Compound  Case  Functional  Remark  ΔE$_{pot}$(t = 191.8 fs) [eV]  ΔE$_{pot}$(t = 250.3 fs) [eV]  ΔE$_{pot}$(t = 305.8 fs) [eV]  ΔE$_{pot}$(t = 368.8 fs) [eV]
rearranged form of amorphous HfO2 with F, then modified (added HF: 1.7 per nm²)  recoil ejection of HfF from the surface, outward-normal kick to HfF (4× Hf-F, 1× Hf-O surface bonds, Hf at −1.84 Å relative to the highest atom), 1.19 nm² cell area, 0 K, one trajectory, 12.23 eV recoil  r2SCAN molecular dynamics  may be off, as the trajectory didn't conserve energy well; a learned potential made the glass  7.42  8.20  8.47  8.36